Calculated properties

barium titanium sulfide (P4mm) by SCAN => total energy with respect to the Amm2 structure 2.60 meV per atom
NaLaHf2O6 (Fm-3m) by SevenNet-l3i5 (machine-learned potential) => total energy with respect to the Amm2 structure 78.06 meV per atom